Computed values

## clean tungsten (110) surface, reaction HfCp(NMe2)3 → C11H22HfN3* + H* (by C-H scission; HfCp(NMe2)3 = (cyclopentadienyl)tris(dimethylamido)hafnium) at a full inhibitor layer of butylphosphonic acid (bound by BuPO3H2 → PC4H10O3* + ½ H2; 5.4 per nm²), less one molecule per cell,, 1.48 nm² cell, gas at 10 Pa
transition-state theory on optB88-vdW//r2SCAN+rVV10 results
remark: not checked against measurements; from a constrained structure, not a true saddle; the reference layer relaxed to a lower form; with estimated vibrations
log10 of the rate constant from the adsorbed state in s⁻¹ at 250 °C: -49.6

## amorphous SiO2 with 4.1×10¹⁴ OH/cm², reaction O-H* + Ru(PhEt)(Et-chd) → O-Ru(PhEt)(Et-chd·H)* (Ru(PhEt)(Et-chd) = (1-ethyl-1,4-cyclohexadiene)(ethylbenzene)ruthenium) at a full inhibitor layer of butylphosphonic acid (bound by BuPO3H2 + OH* → PC4H10O3* + H2O; 3.4 per nm²), less one molecule per cell,, 1.45 nm² cell, gas at 10 Pa
transition-state theory on optB88-vdW//r2SCAN+rVV10 results
remark: not checked against measurements; a spectator ligand has slipped on or left its metal; an unconfirmed saddle; one patch of a glass that a learned potential made; the slab has a lower form; with estimated vibrations
log10 of the rate constant from the adsorbed state in s⁻¹ at 250 °C: -3.2